Simulation summary

According to r2SCAN molecular dynamics, the recoil ejection of Cl from the surface of GaN(0001) carrying 3 Cl per 4 outermost Ga (kick along the outward normal to the Cl atom, which has 2 Cl-Ga bonds to the surface and lies 0.24 Å below the highest atom, 1.05 nm² cell at 0 K, one trajectory after a recoil of 4.682 eV) (remark: the fragment may still share charge with the slab where its flight was stopped) has an upward displacement of the Cl atom at 10.36 fs of 0.51 angstrom, an upward displacement of the Cl atom at 22.76 fs of 1.04 angstrom, an upward displacement of the Cl atom at 37.51 fs of 1.57 angstrom, an upward displacement of the Cl atom at 54.27 fs of 2.08 angstrom, an upward displacement of the Cl atom at 71.11 fs of 2.51 angstrom and an upward displacement of the Cl atom at 93.56 fs of 3.03 angstrom.